Computed values

compound	symmetry	system	method	remark	result
dissociation of adsorbed SiCl<sub>2</sub>F<sub>2</sub> into SiCl<sub>2</sub>F* and F* on Si-terminated CoSi<sub>2</sub>(111)	-	-	harmonic transition-state theory on optB88-vdW//rev-vdW-DF2	the same calculation in rev-vdW-DF2 missed its lab check on barriers	lg(k<sub>fwd</sub>/s⁻¹) at 200 °C 0.3; lg(k<sub>fwd</sub>/s⁻¹) at 300 °C 2.4; lg(k<sub>fwd</sub>/s⁻¹) at 400 °C 3.8; log10 of the site-normalized backward rate constant in s⁻¹ at unit coverages, 300 °C -1.1; common logarithm of the reaction probability per molecule striking the surface from the gas at 300 °C -10.4
dried amorphous SiO2, with strained, exposed Si and 1.4 free OH per nm²	-	reaction O-H* + HfCl4 → O-HfCl3* + HCl (first ligand exchange), 1.45 nm² cell	r²SCAN+rVV10	one patch of a glass that a learned potential made	d(H–Cl) at the TS (bond formed) 1.43 Å; d(Hf–O) at the TS (bond formed) 2.04 Å; transition-state interatomic distance of the O–H bond broken in the reaction 1.39 Å; transition-state interatomic distance of the Hf–Cl bond broken in the reaction 2.77 Å; lower bound on the imaginary vibrational wavenumber of the transition state 384 cm⁻¹
the aqueous oxidation of the Si-Si bond of SiH(OH)-Si on an edge of a ten-atom cage cut from silicon and capped with H, as on a (100) face (a cluster model of silicon) by peracetic acid	-	3 further explicit waters, etchant at 1 mol/L, multistep oxidation	PBE0-D3(BJ)/SMD//B3LYP-D4	this method missed its lab check; the change with temperature is unreliable; a lower path may exist	log10 of the Eyring rate constant per bond (s⁻¹) at 80 °C and 1 M etchant 0.3
diamond cubic Si	Fd-3m	C on Si's site next to interstitial Co, charge 0, spin 1/2, about C2v symmetry, nucleus: Co with 9 Si at 2.34 to 2.66 Å, part of the defect and with the most spin	r²SCAN on HSE06 geometries	not checked against measurements	e²Qq/h (⁵⁹Co) -96.7 MHz
amorphous SiO<sub>2</sub> containing one OH for every six silicon atoms (simulated as Si<sub>36</sub>O<sub>75</sub>H<sub>6</sub>)	-	reaction Si-O + NH3 → Si-NH2 + H-O of one molecule with one Si-O bond, at one 1.61 Å bond picked as typical, with the attacked Si bonded to 4 O, and the leaving O to 2 Si at an angle of 134° to the bond	rev-vdW-DF2 on r²SCAN+rVV10 geometries	the same calculation in r2SCAN+rVV10 missed its lab check on reaction energies; the glass is a bond-switching model	energy of reaction from the separated gas molecule and glass, negative when energetically favored 0.93 eV
missing O atom at the (010) 180° domain wall of ferroelectric orthorhombic Hf<sub>0.5</sub>Zr<sub>0.5</sub>O<sub>2</sub> (space group Pca2₁)	-	with the tetragonal pattern kept and the polar layers in register, cations ordered in planes that alternate along c, charge 0, defect at (0.25, 0.25, 0.25) of the non-polar parent's cell, 4-fold O site, one defect per 53 Å² of wall, wall moving with oxygen staying in its cation tetrahedron	r²SCAN+rVV10	not checked against measurements	ΔE‡ of the domain-wall step through the defect, easier direction 0.096 eV; E<sub>a</sub> for the wall step through the defect, harder direction 0.191 eV; highest overall energy barrier for domain-wall motion past the defect in the easier direction 0.207 eV; ΔE<sub>barrier</sub> for the DW to pass the defect, overall, harder direction 0.233 eV; clean-wall barrier for an equal wall area 0.141 eV
corundum (alumina)	-	Bi replacing Al, neutral, averaged over directions	r²SCAN + T-matrix and Boltzmann transport	this method missed its lab check; may not be converged in the phonon mesh	lattice thermal conductivity κ<sub>L</sub> (300 K, 1e17 defects/cm³) 39.5 W/mK; phonon heat conductivity for 1 × 10¹⁸ defects per cubic centimetre at room temperature 39.0 W/mK; phonon thermal conductivity at room temperature and a defect density of 1 × 10¹⁹ cm⁻³ 35.9 W/mK; κ<sub>latt</sub>(300 K) at a defect concentration of 1×10²⁰ cm⁻³ 24.4 W/mK; lattice thermal conductivity κ<sub>L</sub> (300 K, 1e21 defects/cm³) 9.15 W/mK
CHNH* on Al-terminated Al<sub>3</sub>Ta(110)	-	-	rev-vdW-DF2	-	nearest surface Al distance from adsorbate C 2.04 Å; nearest surface Al distance from adsorbate N 1.98 Å; intra-adsorbate C–H bond length 1.10 Å; intra-adsorbate C–N bond length 1.30 Å; intra-adsorbate N–H bond length 1.03 Å
a-In-Ga-O (cation ratio In:Ga = 1:1)	-	O atom (bonded to 2 In and 1 Ga; 3.52 Å from the defect) at an O vacancy (charge 0; the missing O was bonded to 4 In; nearest metals In at 1.7 Å, In at 2.1 Å, In at 2.5 Å, In at 2.6 Å and Ga at 3.8 Å)	HSE06 on r²SCAN geometries	such values missed their lab check; a learned potential made the glass; includes a lasting rearrangement of the glass	C_Q (e²qQ/h) of ¹⁷O 6.01 MHz
clean NiAl(110) slab	-	intact adsorbed AlMe2(OiPr), coverage 1.08 per nm²	r²SCAN on r²SCAN+rVV10 geometries	-	work function of the adsorbate-covered surface 4.42 eV
a-InGaZnO (In:Ga:Zn = 2:2:1)	-	O atom (bonded to 1 In, 1 Ga and 2 Zn; 3.77 Å from the defect) at interstitial H (charge +1; as a hydroxyl; nearest metals Zn at 2.4 Å, Zn at 2.6 Å, In at 2.7 Å, In at 2.7 Å and In at 2.8 Å)	LAK on r²SCAN geometries	such values missed their lab check; a learned potential made the glass	C_Q (e²qQ/h) of ¹⁷O 2.37 MHz
adatom of Mo on the S face of free-standing Janus 2H-MoSSe monolayer	-	-	r²SCAN+rVV10+SOC	the same atoms are lower as another defect; such values missed their lab check	(+1/0) thermodynamic transition level above the valence band edge 1.04 eV; (+1/0) thermodynamic transition level below the conduction band edge 0.55 eV; defect level ε(+1/0) with respect to the vacuum level -4.77 eV; (0/-1) thermodynamic transition level above the valence band edge 1.85 eV; (0/-1) thermodynamic transition level below the conduction band edge -0.26 eV; defect level ε(0/-1) with respect to the vacuum level -3.96 eV
amorphous Si<sub>3</sub>N<sub>4</sub> with 4.3×10¹⁴ cm⁻² NH<sub>2</sub> and 4.3×10¹⁴ cm⁻² NH	-	reaction C4H7O2* + H* → nPrCOOH at a full inhibitor layer of butanoic acid (bound by nPrCOOH + NH2* → C4H7O2* + NH3; 4.3 per nm²), 1.16 nm² cell	HSE06-D3(BJ)//r²SCAN+rVV10	r2SCAN+rVV10 missed its lab check on layers' densities and losses; its edge-sharing tetrahedra may be unusually reactive; one patch of a glass that a learned potential made; the slab has a lower form	energy change of reaction, with the products still adsorbed 2.56 eV; reaction energy after desorption of the gaseous product 4.35 eV; reaction energy for desorption of the gaseous product 1.79 eV
InGaZnO<sub>4</sub> in a low-density amorphous state at 5.24 g/cm³	-	O atom (neighbours Ga at 1.87 Å (which has 4 O), Zn at 1.89 Å (4 O), In at 2.12 Å (5 O)), defect-free, quenched sample 1, 1 eV broadening, energy scale calibrated to ZnO's measured peak	r²SCAN with a full core hole	not checked against measurements; a learned potential made the glass	maximum cross-section σ<sub>max</sub> of the 1st of 3 O K-edge absorption peaks 0.98 Mb; O K-edge absorption cross section at the 2nd of 3 peaks 0.86 Mb; O K-edge XANES peak cross-section (peak 3 of 3) 0.40 Mb
HfZrO<sub>4</sub> (HZO)	Pc, monoclinic	N replacing O, polar orthorhombic phase, Hf and Zr in alternate (001) planes, charge 0, spin 1/2, on the O site with 2 Hf and 1 Zr at a mean 2.11 Å, about C1 symmetry, nucleus: O with 2 Zr at 2.03 to 2.15 Å and 1 Hf at 2.13 Å, 2.82 Å from the atom with the most spin	HSE06	this charge is never the stable one	isotropic hyperfine parameter a for ¹⁷O -9.35 MHz; ¹⁷O axial hyperfine parameter b with A∥ = a + 2b -4.14 MHz; ¹⁷O quadrupole coupling constant 1.80 MHz; η<sub>EFG</sub> 0.83; spin-up minus spin-down electron count in the atom's Voronoi cell 0.023 electrons; s-projected spin magnetization within the atom's PAW sphere 0.001 electrons
H⁻ formation from gaseous CHBr<sub>2</sub> by electron-induced ion-pair dissociation, leaving CBr<sub>2</sub>⁺	-	-	ωB97M-V//ωB97X-D3(BJ)	not checked against measurements	thermochemical threshold at 0 K 11.77 eV
4H-SiC	P63mc	B on C's site next to B on Si's site, in its lowest form at each charge	DD-r²SCAN	the pair may not be bound; not checked against measurements	P<sub>min</sub> (q = -2, E<sub>F</sub> at VBM), lowest principal value of the elastic dipole tensor P<sub>ij</sub> (P > 0 for expansion) -3.8 eV; middle principal elastic dipole moment at charge -2, Fermi level at VBM (sign convention: positive expands the crystal) -3.3 eV; highest elastic dipole principal value for the defect with charge -2, Fermi level at the top of the valence band (expansion positive) 4.8 eV
ruthenium adatom on tantalum (110)	-	unreacted with the surface	RPBE	the same calculation in r2SCAN+rVV10 missed its lab check	E<sub>bind</sub> vs. free atom (> 0 if bound) 6.41 eV
pristine Ru(0001)	-	band of the skeletal bend at N bonded to two C and two Ru (mixed with the antisymmetric Ru-N stretch of N bonded to two C and two Ru; one mode per cell) at the reacting site after the step Hf(NMe2)4 → Hf(NMe2)3* + NMe2*, 1.0 nm² cell	PBEsol	such values missed their lab check in r2SCAN+rVV10; the product may have lower forms	harmonic frequency 403 cm⁻¹
Co at the coincidence interface of Ru(0001) with TiN(001)	-	one solute atom per 1.01 nm², matched at 16:11 surface cells, rotated by 4.3°, TiN strained by 3.1% and -0.2%	PBEsol	the same calculation in r2SCAN missed its lab check; an idealized interface, with no sites tried inside the TiN	Rice-Wang change in cleavage work per impurity atom (negative when embrittling), impurity left on the Ru side of the cleaved interface 0.83 eV
gaseous WMe	-	name: methyltungsten	ωB97X-D3(BJ)	-	tungsten–carbon distance 2.123 Å
reaction CoCp(CO)2(g) + 2 SiHCl3(g) + 1/2 H2(g) → CoSi(s) + SiCl4(g) + CpH(g) + 2 CO(g) + 2 HCl(g)	-	-	ωB97M-V with measured sublimation enthalpies and rev-vdW-DF2's formation energy of the solid	this method missed its lab check	reaction enthalpy at 298 K 0.20 eV
baddeleyite-type hafnium oxide	-	In replacing Hf, with the pure elements as reservoirs	r²SCAN with HSE06 band edges	not checked against measurements	formation energy ΔE<sub>f</sub> with the Fermi level at the center of the bandgap 6.29 eV; q minimizing the formation energy E<sub>f</sub>(q) at E<sub>F</sub> = E<sub>g</sub>/2 above the VBM -1 e
gas-phase dissociative ionization e⁻ + MoO(OEt) → Mo(OEt) + O⁺ + 2 e⁻	-	-	PBE0-D3(BJ)//ωB97X-D3(BJ)	not checked against measurements	thermochemical threshold at 0 K 20.34 eV